Calculated properties

Q: What does PBE give for W$_2$MoTeO$_{12}$ [P1] (remark: doubtful: the cell and its end members may not have kept one structure)?
A: The mixing enthalpy with respect to P21 WMoO$_6$ and P21 WTeO$_6$ is 5.231 meV/atom.